Calculated properties

Mo1 O4 Pb1 (I41/a), at 16 GPa; TASK; hole conductivity effective mass (directional harmonic mean): 1.004 m_e
Co2 Fe1 Rh1 (I4/mmm); GGA-PBEsol (remark: without LO-TO splitting); maximum zone-center phonon frequency (no LO-TO splitting): 266 cm^-1